{"formula": "ZrSi2", "sg": "Cmcm", "case": "interstitial C, most stable site, C taken from CH4 with release of H2", "xc": "PBEsol on rescaled r2SCAN geometries", "remark": "not checked against measurements", "heat of solution without zero-point correction [eV]": 4.09, "E_sol incl. r2SCAN ZPE [eV]": 3.56}
{"formula": "Al", "sg": "Fm-3m", "case": "Ar–vacancy complex, 12-fold Al-coordinated Ar, vacancy E_f included, Ar chemical potential set by Ar gas", "xc": "DFT-r2SCAN", "remark": "not checked against measurements", "heat of solution without zero-point correction [eV]": 5.42, "zero-point-corrected energy of solution ΔE_sol [eV]": 5.45}
{"formula": "single interstitial Ir atom in a-Y2O3", "case": "total charge +1, EF halfway between the band edges, sample mean over cells with the metal at each cell's lowest-energy site", "xc": "DD-PBE0 on r2SCAN geometries", "remark": "not checked against measurements; a learned potential made the glass; the glass settled further in some cells", "solution energy relative to an isolated Ir atom [eV]": -5.20}
{"formula": "Ni2Si", "sg": "Pnma", "case": "vanadium replacing Si", "xc": "optB86b-vdW on r2SCAN geometries", "remark": "not checked against measurements", "V impurity formation energy, referenced to bulk V and bulk Si [eV]": 1.46}
{"formula": "single interstitial Ir atom in a-LaAlO3", "case": "total charge -1, EF halfway between the band edges, sample mean over cells with the metal at each cell's lowest-energy site", "xc": "DD-PBE0 on r2SCAN geometries", "remark": "not checked against measurements; a learned potential made the glass", "solution energy relative to an isolated Ir atom [eV]": -2.35}
{"formula": "NbC", "sg": "Fm-3m", "case": "O at a vacancy trap on the Nb sublattice, 5 Nb adjacent to O, host C shifted off the ideal sites, including the cost of creating the vacancy, O supplied by H2O with H2 evolution, pure Nb as reference for the removed atom", "xc": "RPBE on rescaled r2SCAN geometries", "remark": "not checked against measurements; the defect's cell may have distorted, which slightly raises its energy", "heat of solution without zero-point correction [eV]": 4.76, "E_sol incl. r2SCAN ZPE [eV]": 4.53}
{"formula": "Mo3Al", "sg": "Pm-3n", "case": "Ge on Al's site, rich limits set by the pure elements or spontaneous vacancies, ignoring other compounds", "xc": "PBEsol on r2SCAN geometries", "remark": "not checked against measurements", "dissolution energy of Ge from bulk Ge (Mo-rich) [eV]": -0.88, "dissolution energy of Ge from bulk Ge (Al-rich) [eV]": 0.08}
{"formula": "Al2Au", "sg": "Fm-3m", "case": "vanadium replacing Au, chemical potentials bounded by the elemental phases or spontaneous vacancy formation, competing compounds not considered", "xc": "optB86b-vdW on r2SCAN geometries", "remark": "not checked against measurements", "dissolution energy of V from bulk V (Au-rich) [eV]": 3.36, "dissolution energy of V from bulk V (Al-rich) [eV]": 2.04}